Calculated properties

* indium and lutetium co-doped AlN, hexagonal BN-like polymorph with planarity enforced, 8.33% and 8.33% of cation sites respectively, zero pressure, one Al<sub>40</sub>In<sub>4</sub>Lu<sub>4</sub>N<sub>48</sub> SQS: r2SCAN+rVV10 effective coordination number of Al 4.4, mean bond length of Al 1.958 Å, effective coordination number of In 4.9, mean bond length of In 2.149 Å, effective coordination number of Lu 4.8, mean bond length of Lu 2.167 Å